First-principles data

Crystal; System; Functional; Remark; ε(0/-2) − E_VBM, In0.5Ga0.5As [eV]; ε(-1/-2) − E_VBM, In0.5Ga0.5As [eV]
Ga dangling bond (backed by two As and one O) with Si in place of the Ga near the interface of Al2O3 on cation-terminated In0.5Ga0.5As(001); 0.4 Å below interface 1 on the In0.5Ga0.5As side, top Al2O3/cation-terminated In0.5Ga0.5As(001) interface; r2SCAN; "one site in one model; one charge is only metastable; a nearby site is lower; a lower state of another sort isn't counted; the same calculation in HSE06 missed its lab check"; 1.24; 0.25